When FeTa2O7 (space group Cm) is calculated with r2SCAN, the heat of formation is -2.51 eV atom⁻¹.
We ran r²SCAN+rVV10 on VRhS4 (space group P2_1/c) and found that its heat of formation is -0.75 eV atom⁻¹.
When Mo3PN4 (space group P3m1) is calculated with r²SCAN+rVV10, the heat of formation is -0.60 eV atom⁻¹.
When SnFe9 (space group Cmmm) is calculated with r2SCAN, the heat of formation is 0.03 eV atom⁻¹.
We ran r2SCAN on Pd3NiAgSe4 (space group P2_1) and found that its heat of formation is -0.29 eV atom⁻¹.
When H6B8O15 (space group Aem2) is calculated with r²SCAN+rVV10, the heat of formation is -2.10 eV atom⁻¹.
We ran r²SCAN+rVV10 on Cd2BeTe3 (space group Cc) and found that its heat of formation is -0.48 eV atom⁻¹.
When praseodymium(III) hydride (PrH3) (space group Pnnm) is calculated with PBEsol, the heat of formation is -0.59 eV atom⁻¹.
We ran r2SCAN on Li3Te2 (space group P4/nmm) and found that its heat of formation is -0.96 eV atom⁻¹.
We ran r²SCAN+rVV10 on WBaS4 (space group I4_1/a) and found that its heat of formation is -1.21 eV atom⁻¹.
When SnMnMg2O6 (space group C2/m) is calculated with r²SCAN+U+rVV10, the heat of formation is -2.33 eV atom⁻¹.
When Sn5Zn9CdZr10 (space group Cm) (no spin) is calculated with r2SCAN, the heat of formation is -0.41 eV atom⁻¹.
When FeBaTe3 (space group P2_1/c) is calculated with r2SCAN, the heat of formation is -0.82 eV atom⁻¹.
We ran r2SCAN on NbCuSr3N4 (space group P-1) (no spin) and found that its heat of formation is -0.96 eV atom⁻¹.
We ran r2SCAN on MgFeGa (space group Cmcm) and found that its heat of formation is -0.14 eV atom⁻¹.
We ran r2SCAN on AgCo2Zr (space group P3) and found that its heat of formation is -0.11 eV atom⁻¹.